Calculations on the reaction BuSH → SBu* + H* (by S-H scission, opening one of the surface's Si-O bonds; BuSH = butanethiol) on OH-terminated α-cristobalite SiO₂(101) (single silanols, 4.9 OH/nm²) (1.63 nm² surface unit cell, gas-phase pressure of 10 Pa) with transition-state theory on ωB97M-V//r²SCAN+rVV10 (remark: r2SCAN+rVV10 missed its lab check on sticking probabilities; with estimated vibrations) yield a log10 of the forward rate constant from the adsorbed state (s⁻¹) at 250 °C of -6.8.